SiHN(CH₃)₂(ads) → SiN(CH₃)₂(ads) + H(ads) on Si-terminated tetragonal WSi₂(112) by rev-vdW-DF2 (remark: this method missed its lab check; the surface itself rearranges; the barrier may be too low, as DFT didn't follow the whole path) -> activation energy (E_a) relative to the adsorbed reactant state 0.94 eV